Crystal & Case & Theory & Remark & Bader charge on Ni in the ground state [e] & Final-state Bader charge of Ni, including the core-hole charge [e] \\
\hline
pristine NiAl (110) facet & surface Ni atom (bonded to 6 Al and 4 Ni, and to Mo of the adsorbate; 0.2 Å below the adsorbate-free surface's top heavy atom) beside reacted MoOCl4 (split into Cl3MoO (on Al and Ni) and Cl (on Al and Ni)), at a coverage of 1.08/nm² & r2SCAN on r2SCAN+rVV10 geometries & other products may be lower & -1.86 & -1.19 \\
bare NiSi (010) substrate (Pnma axes, b < a, c) & surface Ni atom (bonded to 4 Si, and to C of the adsorbate; 0.3 Å above the adsorbate-free surface's top heavy atom) beside reacted Ni(CO)4 (split into C3NiO3 (on Ni and Si) and CO (on Ni)), at a coverage of 0.89/nm² & r2SCAN on r2SCAN+rVV10 geometries & the thin slab distorts; the surface is metastable, as it has a lower form; other products may be lower & -0.25 & 0.05 \\